{"formula": "Al(CH3)Cl2 on the (111) surface of molybdenum", "xc": "detailed balance with unit sticking on r2SCAN+rVV10//rev-vdW-DF2", "remark": "the same calculation in rev-vdW-DF2 missed its lab check on binding energies", "log10 of the desorption rate constant in s⁻¹ (200 °C)": -24.3, "log10 of the desorption rate constant in s⁻¹ (300 °C)": -17.0, "log10 of the desorption rate constant in s⁻¹ (400 °C)": -11.9}